HSE06 on r²SCAN geometries gives an O atom (bonded to 1 In, 1 Ga and 1 Zn; 2.20 Å from the defect) at interstitial H (charge -1; as H on metal; nearest metals Zn at 1.6 Å, Zn at 1.7 Å, Ga at 2.5 Å, Zn at 2.5 Å and Ga at 3.0 Å) in amorphous In-Ga-Zn-O (In:Ga:Zn = 2:1:3) (remark: such values missed their lab check; a learned potential made the glass; usually not the lowest form at this charge) a ¹⁷O QCC (C_Q) of 6.25 MHz.
r²SCAN with semicore states predicts that an O atom (bonded to 2 In and 2 Zn at 1.94 to 2.24 Å) (the lower in coupling of 2 such) in amorphous In-Zn-O with In:Zn = 2:1 (defect-free, quenched sample 7) (remark: such values missed their lab check; a learned potential made the glass) has a ¹⁷O QCC (C_Q) of -2.35 MHz.
LAK on r²SCAN geometries predicts that an O atom (bonded to 3 Ga at 1.84 to 1.92 Å) in amorphous In-Ga oxide (In:Ga = 1:2) (defect-free, quenched sample 3) (remark: such values missed their lab check; a learned potential made the glass) has a ¹⁷O QCC (C_Q) of 6.68 MHz.
HSE06 on r²SCAN geometries predicts that an O atom (bonded to 2 In and 2 Ga; 2.53 Å from the defect) at an O vacancy (charge +2; the missing O was bonded to 2 In and 1 Ga; nearest metals In at 2.0 Å, Ga at 2.1 Å, Ga at 2.5 Å, In at 2.7 Å and Ga at 3.3 Å) in amorphous InGaZnO₄ quenched at 3 K/ps (remark: such values missed their lab check; a learned potential made the glass) has a ¹⁷O QCC (C_Q) of -2.46 MHz.